First-principles data

formula	system	functional	remark	log10 of the surface reaction rate constant in s⁻¹, starting from the adsorbed state, at 800 °C	log10 of the surface reaction rate constant in s⁻¹, starting from the adsorbed state, at 1000 °C
Si(001)-(2×1) with H on the surrounding sites and one C atom in the nearest non-bonded equivalent top-layer site	reaction SiH2Cl2(g) → SiH2Cl* + Cl* (dissociative adsorption) at the two atoms of one dimer (bare Si and bare Si), 2.36 nm² simulation cell	transition-state theory on r2SCAN+rVV10	this method missed its lab check on barriers	11.2	11.2